We ran DFT-PBE on TiInN2 (space group C2/m) (-0.5% uniaxial strain along [010]) and found that its largest In–ligand distance in the first coordination shell is 2.400 angstrom and its average transverse strain is 0.153 %.

When In4GaP5 (space group Cm) (-3% biaxial strain in the (010) plane) is calculated with DFT (LDA), the largest In–ligand distance in the first coordination shell is 2.499 angstrom and the perpendicular strain ε⊥ along the (010) normal is 2.364 %.

When Ag4Cu3In3 (space group Amm2) (at 10 GPa) is calculated with DFT-PBEsol, the largest In–ligand distance in the first coordination shell is 2.908 angstrom and the ΔV/V is -9.423 %.

When In2GeSiO7 (space group Cm) (-3% uniaxial strain along [100]) is calculated with DFT-PBEsol, the largest In–ligand distance in the first coordination shell is 2.282 angstrom and the average transverse strain is 1.032 %.

We ran DFT-PBE on ordered Sc0.75In0.25N (space group C2/m) (+0.8% biaxial strain in the (100) plane) and found that its largest In–ligand distance in the first coordination shell is 2.358 angstrom and its perpendicular strain ε⊥ along the (100) normal is -0.369 %.

We ran DFT-PBE on InAlPAs (space group Pmm2) (at 1.5 GPa) and found that its largest In–ligand distance in the first coordination shell is 2.616 angstrom and its ΔV/V is -2.215 %.

When ordered In2S1.5Se1.5 (space group P2/m) (-3% biaxial strain in the (001) plane) is calculated with r²SCAN+D3(BJ), the largest In–ligand distance in the first coordination shell is 2.865 angstrom and the perpendicular strain ε⊥ along the (001) normal is 2.253 %.

We ran DFT (r2SCAN) on In2VPO8 (space group Amm2) (+3.6% biaxial strain in the (001) plane) and found that its largest In–ligand distance in the first coordination shell is 2.345 angstrom and its perpendicular strain ε⊥ along the (001) normal is -3.052 %.

We ran DFT-PBE on In2NAs (space group Pmn21) and found that its largest In–ligand distance in the first coordination shell is 2.292 angstrom.

When RuPtInSb (space group Cm) (-1.2% biaxial strain in the (001) plane) is calculated with DFT (r2SCAN), the largest In–ligand distance in the first coordination shell is 2.745 angstrom and the perpendicular strain ε⊥ along the (001) normal is 0.965 %.

When In7Ga (space group Cmmm) is calculated with DFT-PBE, the largest In–ligand distance in the first coordination shell is 3.427 angstrom.

We ran DFT-PBE on ordered Sc0.875In0.125N (space group C2/m) (+1% biaxial strain in the (010) plane) and found that its largest In–ligand distance in the first coordination shell is 2.365 angstrom and its perpendicular strain ε⊥ along the (010) normal is -0.468 %.

When thortveitite-type In2Ge2O7 (space group C2/m) (+1.6% uniaxial strain along [100]) is calculated with DFT-PBE, the largest In–ligand distance in the first coordination shell is 2.282 angstrom and the average transverse strain is -0.568 %.

When monoclinic InSe (space group C2/m) (+1.2% biaxial strain in the (001) plane) is calculated with PBE+D3(BJ), the largest In–ligand distance in the first coordination shell is 2.824 angstrom and the perpendicular strain ε⊥ along the (001) normal is -2.512 %.

We ran DFT (r2SCAN) on Ag3CuIn4 (space group Pmm2) (+1.5% biaxial strain in the (001) plane) and found that its largest In–ligand distance in the first coordination shell is 3.314 angstrom and its perpendicular strain ε⊥ along the (001) normal is -2.892 %.

When ordered Ga0.5In1.5O3 (space group Cm) (+1.6% biaxial strain in the (001) plane) is calculated with DFT-PBE, the largest In–ligand distance in the first coordination shell is 2.524 angstrom and the perpendicular strain ε⊥ along the (001) normal is -0.719 %.

We ran DFT-PBEsol on ordered InTe0.6S0.4 (space group I4/mmm) (-1.5% uniaxial strain along [100]) (remark: doubtful: the result may have an error that comes from the set-up or the analysis) and found that its largest In–ligand distance in the first coordination shell is 3.001 angstrom.

We ran DFT-PBEsol on InB2N3 (space group Cmc21) (-1.5% biaxial strain in the (100) plane) and found that its largest In–ligand distance in the first coordination shell is 2.282 angstrom and its perpendicular strain ε⊥ along the (100) normal is 0.632 %.

When In3P2As (space group Cc) (+0.5% uniaxial strain along [001]) is calculated with DFT-PBEsol, the largest In–ligand distance in the first coordination shell is 2.628 angstrom and the average transverse strain is -0.141 %.

We ran DFT (r2SCAN) on Ag2In (space group Cm) (+2.4% biaxial strain in the (001) plane) and found that its largest In–ligand distance in the first coordination shell is 3.228 angstrom and its perpendicular strain ε⊥ along the (001) normal is -2.368 %.

We ran DFT-PBEsol on In2AlN3 (space group Cmc21) (+2.25% biaxial strain in the (100) plane) and found that its largest In–ligand distance in the first coordination shell is 2.216 angstrom and its perpendicular strain ε⊥ along the (100) normal is -1.627 %.

We ran DFT-PBEsol on In5Sn (space group C2/m) (-1.5% biaxial strain in the (010) plane) and found that its largest In–ligand distance in the first coordination shell is 3.500 angstrom and its perpendicular strain ε⊥ along the (010) normal is 2.257 %.

When In3GaAs2Sb2 (space group Cm) (+2.4% biaxial strain in the (010) plane) is calculated with DFT (r2SCAN), the largest In–ligand distance in the first coordination shell is 2.896 angstrom and the perpendicular strain ε⊥ along the (010) normal is -1.379 %.

We ran DFT (r2SCAN) on Cu2In3 (space group C2/m) (at 2.5 GPa) and found that its largest In–ligand distance in the first coordination shell is 2.741 angstrom and its ΔV/V is -3.467 %.

When InGaAlAs3 (space group Imm2) (-0.5% uniaxial strain along [010]) is calculated with DFT-PBE, the largest In–ligand distance in the first coordination shell is 2.642 angstrom and the average transverse strain is 0.124 %.

We ran DFT (r2SCAN) on ordered InP0.4As0.6 (space group Imm2) and found that its largest In–ligand distance in the first coordination shell is 2.644 angstrom.

When InCuO (space group Aem2) (-3% uniaxial strain along [100]) is calculated with DFT-PBE, the largest In–ligand distance in the first coordination shell is 2.566 angstrom and the average transverse strain is 1.490 %.

We ran DFT-PBE on ordered In0.75Ga0.25P (space group Cm) (-1% biaxial strain in the (100) plane) and found that its largest In–ligand distance in the first coordination shell is 2.585 angstrom and its perpendicular strain ε⊥ along the (100) normal is 0.480 %.

We ran DFT-PBE on In4Ga2P5As (space group Pm) (-1% biaxial strain in the (100) plane) and found that its largest In–ligand distance in the first coordination shell is 2.658 angstrom and its perpendicular strain ε⊥ along the (100) normal is 0.973 %.

When In3GaTe2Se2 (space group C2) (-2.4% uniaxial strain along [001]) is calculated with DFT (r2SCAN), the largest In–ligand distance in the first coordination shell is 4.647 angstrom and the average transverse strain is 1.009 %.

We ran DFT-PBEsol on ordered In0.125Al0.875N (space group Cm) (+0.8% uniaxial strain along [100]) and found that its largest In–ligand distance in the first coordination shell is 2.142 angstrom and its average transverse strain is -0.185 %.

When ordered In0.5Ga0.5Se (space group I222) is calculated with DFT-PBE, the largest In–ligand distance in the first coordination shell is 3.451 angstrom.